First-principles data

* Al₂CS [P3m1]: GGA-PBE incompressibility 87 GPa
* antimony trisulfide, sheet, -0.5% in-plane biaxial strain: GGA-PBEsol VBM depth below vacuum 5.77 eV
* K₃NaTa₂Nb₂O₁₂ [P4̄m2]: GGA-PBEsol (remark: doubtful: it includes the strain energy of another functional's geometry) mixing energy relative to K₂TaNbO₆ and Na₂TaNbO₆ in the Fm3̄m structure 1.662 meV atom⁻¹
* Li4PH [C2/c], neutral Li vacancy, 24-atom cell: r²SCAN (remark: doubtful) cell spin magnetic moment 0.500 μ_B, maximum site-projected spin moment 0.109 μ_B
* WSiO₄ [I4₁md]: GGA-PBEsol volume 9.4 Å³ per atom
* CoCuAl₂ [P4/mmm]: r²SCAN average DOS within approximately ±0.2 eV of the Fermi level 0.267 states/eV per atom, average vF 7.601 10⁵ m/s, spin polarization ratio near the Fermi energy 9.03 %, maximum site-projected spin moment 0.712 μ_B
* bismuth niobate [Pmn2₁]: GGA-PBEsol formation energy -2.05 eV per atom
* NaCl-type barium telluride: GGA-PBEsol hole effective mass (harmonic mean over directions) 0.363 m_0, highest Γ-point phonon frequency of the simulation cell 103.0 cm⁻¹